First-principles data

MoPt3Si4 (space group No. 62) / r2SCAN, from the Fermi surface / mean plasma frequency: 3.10 eV